Compound & Space group & Method & V/N [Å3/atom] \\
\hline
Sn4N2TeSe & P-6m2 & r2SCAN & 20.8 \\